Computed values

r2SCAN+U run on Pb₂CeCrO₆ (space group P2₁/c) finished: shortest Cr–O bond length = 1.89 Å, shortest Ce–O bond length = 2.23 Å, shortest Pb–O bond length = 2.43 Å
DFT (r2SCAN) run on BaCuP (space group I41md) finished: shortest Cu–P bond length = 2.42 Å, shortest Ba–Cu bond length = 3.25 Å